Task: estimate the HSE06 on r²SCAN geometries result for an O atom (bonded to 1 In and 2 Ga at 1.92 to 2.17 Å) in amorphous InGaZnO$_4$ quenched at 270 K/ps (melt-quench model no. 8, without defects) (remark: such values missed their lab check; a learned potential made the glass).
Answer: C_Q(¹⁷O) 3.24 MHz

Task: estimate the LAK on r²SCAN geometries result for an O atom (bonded to 1 In and 2 Ga at 1.84 to 2.13 Å) in amorphous indium-gallium oxide (1:5 In:Ga) (melt-quench model no. 2, without defects) (remark: such values missed their lab check; a learned potential made the glass).
Answer: C_Q(¹⁷O) 5.03 MHz

Q: What does LAK on r²SCAN geometries give for an O atom (bonded to 3 In; 3.44 Å from the defect) at an O vacancy (charge 0; the missing O was bonded to 1 In, 1 Ga and 1 Zn; nearest metals Ga at 1.5 Å, In at 1.9 Å, Zn at 2.5 Å, Ga at 3.4 Å and Zn at 3.5 Å) in amorphous 2:1:1 indium-gallium-zinc oxide (remark: such values missed their lab check; a learned potential made the glass)?
A: The C_Q(¹⁷O) is 3.72 MHz.

Q: What does HSE06 on r²SCAN geometries give for an O atom (bonded to 2 In and 2 Zn; 2.94 Å from the defect) at an O vacancy holding one H (charge +1; as H on metal; the missing O was bonded to 3 In and 1 Zn; nearest metals Zn at 1.8 Å, In at 2.1 Å, In at 2.5 Å, In at 2.6 Å and Zn at 3.6 Å) in amorphous 3:1:2 indium-gallium-zinc oxide (remark: such values missed their lab check; a learned potential made the glass)?
A: The C_Q(¹⁷O) is -2.84 MHz.